formula	symmetry	case	functional	result
ScTaCo2Bi2	Pmn21	-	r2SCAN shifted to the HSE06 gap	refractive index at 589 nm (along a) 5.87; refractive index at 589 nm (along b) 6.12; refractive index at 589 nm (along c) 5.73
NaAcCl4	I41/amd	-	r2SCAN+rVV10	electron density of states mass 1.6 m_e; effective density of conduction states at 300 K 5e+19 per cm³; distance to the next conduction band 0.00 eV; hole mass 1.5 m_e; hole density of states mass 1.5 m_e; effective density of valence states at 300 K 4.5e+19 per cm³
HfZrAu2Ga2	P-6m2	-	r2SCAN	states at the Fermi level per eV per atom of its element (Hf 5d) 0.64; states at the Fermi level per eV per atom of its element (Zr 4d) 0.73; states at the Fermi level per eV per atom of its element (Au 5d) 0.083; states at the Fermi level per eV per atom of its element (Ga 4s) 0.007; states at the Fermi level per eV per atom of its element (Ga 4p) 0.10
BaCu2(AsO4)2	P-1	-	r2SCAN	elastic constant (C44) 29.3 GPa; elastic constant (C55) 33.7 GPa; elastic constant (C66) 25.7 GPa; elastic constant (C14) -10.6 GPa; elastic constant (C15) -0.4 GPa; elastic constant (C16) 12.1 GPa
PdAg8Au3	P2/m	-	r2SCAN	reflectance (450 nm) 54 %; reflectance (550 nm) 74 %; reflectance (633 nm) 81 %; reflectance (650 nm) 82 %
LiTl2AlF6	Fm-3m	-	r2SCAN	electron density of states mass 1.1 m_e; effective density of conduction states at 300 K 3e+19 per cm³; distance to the next conduction band 1.15 eV; hole mass 1.7 m_e; hole density of states mass 9.5 m_e; effective density of valence states at 300 K 7.4e+20 per cm³
NpPtPH	P3m1	237Np Mössbauer spectrum	r2SCAN	isomer shift against NpAl2 (Np) 24 mm/s
Zn2Ga6Al3	R-3m	-	r2SCAN	unscreened plasma energy of free electrons 9.38 eV; least unscreened plasma energy over polarisations 7.58 eV; lowest plasmon 14.07 eV; plasmonic quality −ε1/ε2 at 633 nm 2.4; sunlight absorbed by an opaque piece 10 %; daylight through a 10 nm film 8 %
Rb3LaBr6	P21/c	-	r2SCAN + spin-orbit coupling	valence spin splitting 0.00 meV; valence spin splitting coefficient α 0.00 eV Å; conduction spin splitting 0.00 meV; conduction spin splitting coefficient α 0.00 eV Å
KLuBeS3	Cmcm	-	r2SCAN	electron mass (along a) 0.31 m_e; electron mass (along b) 1.0 m_e; electron mass (along c) 1.1 m_e
InPuSn2Br8	P2/m	-	r2SCAN+rVV10	electron density of states mass 13 m_e; effective density of conduction states at 300 K 1.1e+21 per cm³; distance to the next conduction band of its spin 0.04 eV; distance to the conduction bottom of the other spin 1.17 eV; hole mass 0.80 m_e; hole density of states mass 0.54 m_e
KNaY2F8	Pmmm	-	r2SCAN	volume 14.2 Å³ per atom